r2SCAN predicts that V2Ti4C3As3 (C2/c) has a density of electronic states at ε_F of 0.51 per eV per atom.
r2SCAN predicts that Hf5CaN6 (C2/m) has a density of electronic states at ε_F of 0.24 per eV per atom.
r2SCAN+rVV10 predicts that Ra2SrN2 (P-3m1) has a density of electronic states at ε_F of 0.056 per eV per atom.
r2SCAN predicts that cherepanovite (RhAs) has a density of electronic states at ε_F of 0.43 per eV per atom.
r2SCAN predicts that ordered W0.5Mo0.5B (Pmc21) has a density of electronic states at ε_F of 0.46 per eV per atom.
r2SCAN gives Ga3Rh4V (P4/mmm) a density of electronic states at ε_F of 0.35 per eV per atom.
r2SCAN predicts that ThLa2 (I4/mmm) has a density of electronic states at ε_F of 0.98 per eV per atom.
r2SCAN gives ZnCuPtMn (F-43m) a density of electronic states at ε_F of 0.28 per eV per atom.